{"compound": "alpha-SnO", "space_group": "P4/nmm", "system": "Na on Sn's site next to Y on Sn's site, charge 0, atom: Na with 4 O at 2.30 to 2.35 Å, part of the defect", "method": "PBEsol ΔSCF on r²SCAN geometries", "remark": "such values missed their lab check, which had only other elements", "Na 1s core-level shift with respect to Na_Sn in the -1 charge state [eV]": 0.29}
{"compound": "zinc-blende ZnS", "system": "complex of the S vacancy and a Na atom occupying a Zn lattice site, charge +1, atom: Na with 3 S at 2.63 Å, part of the defect", "method": "HSE06 ΔSCF on r²SCAN geometries", "remark": "such values missed their lab check, which had only other elements", "Na 1s core-level shift with respect to Na_Zn in the -1 charge state [eV]": 2.56}